Simulation summary

crystal & symmetry & system & theory & remark & ideal compressive strength (first peak of the true stress) [GPa] & engineering compressive strain at the peak stress [%] \\
\hline
ZnO & P63mc & wurtzite structure, in compression along [10-10], other stresses relaxed & RPBE & not checked against measurements & 12.1 & 16 \\